Ba6 O15 Pt5 [#155] was studied in hybrid DFT (HSE06) (remark: doubtful: a missing or small moment may come from starting with too little spin, or none), where its calculated band gap equals 1.16 eV.

Mg1 Pb3 S6 Sn2 [#156] was studied in PET-OMat-S (machine-learned potential), where its heat of formation equals -0.63 eV atom⁻¹.

Bi1 K1 Li1 Tl1 [#160] was studied in DFT (PBEsol), where its bulk modulus B_0 equals 17 GPa.

Within rMGGAC, C1 In2 S1 [#115] is found to have a calculated band gap of 0.83 eV.

C1 Cu1 P1 S1 [#160] was studied in hybrid DFT (HSE06), where its ρ equals 2.808 g/cm^3, its ⟨d_NN⟩ equals 1.747 Å, its cell length a equals 3.946 Å, its unit-cell edge length c equals 18.23 Å and its mean distance between the P site and its first-shell neighbors equals 1.539 Å.

Within DFT (PBEsol), Fe6AlSi [R-3m] is found to have a net magnetic moment μ of 1.31 μB per atom. In experiments on Fe3Al0.5Si0.5 (alloy, Fm-3m), the saturation moment per atom is 1.18 μB (spontaneous magnetisation at 300 K, vibrating sample magnetometer).

Within hybrid DFT (HSE06), Al2 O6 Te1 [#162] is found to have a calculated lowest direct band-gap energy E_dir of 3.760 eV.

Within rVV10, 1T-Sc₂CCl₂ is found to have a shear modulus (VRH average) of 27.15 GPa, a Hill Young's modulus E_H of 68.95 GPa, an elastic stiffness coefficient c11 of 167.8 GPa, an elastic stiffness coefficient c12 of 43.07 GPa and an elastic stiffness coefficient c13 of 13.01 GPa.

Within HSE06+D3, C₄H₅BrN₂O [#2] ((001)-plane biaxial strain: -2%) is found to have a calculated lowest direct band-gap energy E_dir of 5.198 eV.

Within MACE-MPA-0 (machine-learned potential), Cd2 V1 Zn1 [#123] is found to have an average volume per atom of 17.9 Å³ per atom.

Fe4 Rh1 Ti5 [#123] was studied in SevenNet-0 (machine-learned potential), where its bulk modulus B_0 equals 180 GPa.

C1 W2 [#162] (+0.8% [0001] uniaxial strain) was studied in DFT (r2SCAN), where its electronic density of states near the Fermi level (within about 0.2 eV) equals 0.556 states/eV per atom, its E(ε) − E(0) equals 0.818 meV atom⁻¹ and its σ (uniaxial, tension positive) equals 2.740 GPa.

Within PET-OMat-S (machine-learned potential), N3 Sc1 W1 [#161] is found to have a heat of formation of -0.99 eV atom⁻¹.

K1 P2 Pb2 Rb1 [#156] was studied in DFT (PBEsol), where its bulk modulus B_0 equals 25 GPa.

Co7 Pt1 [#225] ((001)-plane biaxial strain: +2%) was studied in DFT (PBEsol), where its average volume per atom equals 11.4 Å³ per atom.

Ag1 C2 Ge1 Mo4 [#187] was studied in MACE-MPA-0 (machine-learned potential), where its average volume per atom equals 13.4 Å³ per atom.

Kr [#229] was studied in r2SCAN+D3(BJ), where its energy relative to fcc equals 6.13 meV atom⁻¹.

Within DFT (PBEsol), K1 O1 Tl1 [#12] (-0.8% [100] uniaxial strain) is found to have an electron effective mass m* of 0.38 mₑ.

Within DFT (PBEsol), Co1 Nb2 Sb1 [#11] (remark: without LO-TO splitting) is found to have an ω_max(Γ) of 255 cm-1.

As4 B2 In3 Sb1 [#44] (-2.4% [100] uniaxial strain) was studied in DFT (PBEsol) (remark: doubtful), where its E(ε) − E(0) equals 3.264 meV atom⁻¹.

Within PBEsol+DMFT, Co1 Ir2 Pd1 Si2 [#156] ((0001)-plane biaxial strain: -1%) is found to have a calculated band gap of 0.00 eV.

Al5 Cu1 Ir1 Ta1 [#156] was studied in DFT (PBEsol), where its average volume per atom equals 15.5 Å³ per atom.

KBaP [F-43m] (+1.2% biaxial strain in the (110) plane) was studied in hybrid DFT (HSE06), where its average volume per atom equals 37.5 Å³ per atom.

Within DFT (PBEsol), Nb1 V3 [#63] is found to have an electronic density of states near the Fermi level (within about 0.2 eV) of 1.638 states/eV per atom.

Ba1 Se2 Te1 [#99] was studied in BEEF-vdW, where its average volume per atom equals 32.8 Å³ per atom.

Pd5 Sn1 [#12] was studied in MACE-MPA-0 (machine-learned potential), where its shear modulus (VRH average) equals 40.15 GPa, its Hill Young's modulus E_H equals 110.7 GPa, its ν_H equals 0.378, its aggregate compressional wave velocity V_P equals 4.282 km s⁻¹, its aggregate shear-wave velocity V_S equals 1.895 km s⁻¹ and its Debye temperature from elastic constants equals 252.1 K.

Within PBEsol+DMFT, Zr5Ti3Co2Ag6 [I4mm] is found to have a largest long-lived d-shell local moment in the paramagnetic state of 0.480 Bohr magnetons, a max. instantaneous d moment of 1.730 Bohr magnetons and a mass enhancement m*/m of 1.301.

Cu3FeSe2S2 [Cmm2] was studied in hybrid DFT (HSE06), where its electronic density of states near the Fermi level (within about 0.2 eV) equals 0.293 states/eV per atom, its spin polarization near the Fermi level equals 98.51 % and its largest on-site spin moment equals 3.471 Bohr magnetons.

Ca1 La1 S1 Se1 [#99] was studied in r2SCAN+SOC, where its electronic density of states near the Fermi level (within about 0.2 eV) equals 0.302 states/eV per atom.

Ag1 Mn1 Na1 Te2 [#8] (at a pressure of 1 GPa) was studied in hybrid DFT (HSE06), where its calculated band gap equals 1.86 eV.

Pu1 Ru2 Si2 [#69] ((001)-plane biaxial strain: +2.4%) was studied in DFT (PBEsol) (remark: not the ground state), where its average volume per atom equals 16.6 Å³ per atom.

Within PBEsol+D3(BJ), Cd4 S1 Sb2 [#139] is found to have an average volume per atom of 25.6 Å³ per atom.